Calculated properties

* Hg2GaBr (space group #11): r²SCAN+rVV10 interband ε_2 at 3 eV 14, interband ε_2 at 5 eV 5.0
* Pt2SbTe3 (space group #164): r²SCAN+rVV10 interband ε_2 at 0.5 eV 48, interband ε_2 at 0.75 eV 49, interband ε_2 at 1 eV 42, interband ε_2 at 1.25 eV 43, interband ε_2 at 1.5 eV 32, interband ε_2 at 2 eV 24
* Ta2NbGa (space group #123): r²SCAN interband ε_2 at 0.5 eV 51, interband ε_2 at 0.75 eV 39, interband ε_2 at 1 eV 36, interband ε_2 at 1.25 eV 36, interband ε_2 at 1.5 eV 36, interband ε_2 at 2 eV 25
* Ag4Zn5Ga2 (space group #12): r²SCAN interband ε_2 at 3 eV 8.5, interband ε_2 at 5 eV 2.8
* Ag3Au8Al2 (space group #10): r²SCAN interband ε_2 at 3 eV 4.9, interband ε_2 at 5 eV 4.3
* Ru5Al4Si (space group #123): r²SCAN interband ε_2 at 3 eV 11, interband ε_2 at 5 eV 6.6
* V2Fe2Co2GeSi (space group #115): r²SCAN interband ε_2 at 3 eV 24, interband ε_2 at 5 eV 9.1
* WNi9In2 (space group #123): r²SCAN interband ε_2 at 3 eV 14, interband ε_2 at 5 eV 7.2
* Ti3NbN4 (space group #221): r²SCAN interband ε_2 at 3 eV 2.0, interband ε_2 at 5 eV 5.6
* MoPd3Cu2 (space group P4/mmm): r²SCAN interband ε_2 at 0.5 eV 69, interband ε_2 at 0.75 eV 55, interband ε_2 at 1 eV 54, interband ε_2 at 1.25 eV 38, interband ε_2 at 1.5 eV 30, interband ε_2 at 2 eV 26
* NiPdZn4 (space group #12): r²SCAN interband ε_2 at 0.5 eV 53, interband ε_2 at 0.75 eV 29, interband ε_2 at 1 eV 15, interband ε_2 at 1.25 eV 11, interband ε_2 at 1.5 eV 10, interband ε_2 at 2 eV 13
* Sr2PdAg3Zn4 (space group #115): r²SCAN interband ε_2 at 0.5 eV 103, interband ε_2 at 0.75 eV 52, interband ε_2 at 1 eV 34, interband ε_2 at 1.25 eV 25, interband ε_2 at 1.5 eV 19, interband ε_2 at 2 eV 8.5